Task: estimate the r2SCAN+rVV10 with HSE06 band edges result for SnS on PtTe2 (remark: this method failed a lab check: barrier for holes).
Answer: hole barrier from the lower sheet into the upper 0.670 eV

Q: What does r2SCAN+rVV10 with HSE06 band edges give for a GeS/PtSe2 van der Waals heterostructure (remark: this method failed a lab check: barrier for holes)?
A: The hole barrier from the lower sheet into the upper is -0.264 eV.